DFT results

wurtzite AlN in P63mc, Os on Al's site, charge -1, spin 1, about C3v symmetry, nucleus: N with 3 Al at 1.87 Å and 1 Os at 2.17 Å, 2.17 Å from the atom with the most spin by HSE06 hybrid DFT → ¹⁴N HFC principal value A$_{ii}$ (lowest in magnitude) -0.64 MHz, intermediate-magnitude principal value of the ¹⁴N hyperfine tensor -0.64 MHz, principal ¹⁴N hyperfine coupling constant of largest magnitude -2.05 MHz, core-polarization contribution to the ¹⁴N isotropic hyperfine coupling constant -0.07 MHz
wurtzite gallium nitride, interstitial Rh, charge +1, spin 1, about C3v symmetry, nucleus: N with 4 Ga at 1.94 to 2.05 Å and 1 Rh at 2.42 Å, 2.42 Å from the atom with the most spin, mean of 3 alike by HSE06 hybrid DFT → ¹⁴N HFC principal value A$_{ii}$ (lowest in magnitude) 16.4 MHz, intermediate-magnitude principal value of the ¹⁴N hyperfine tensor 16.4 MHz, principal ¹⁴N hyperfine coupling constant of largest magnitude 23.5 MHz, core-polarization contribution to the ¹⁴N isotropic hyperfine coupling constant -1.93 MHz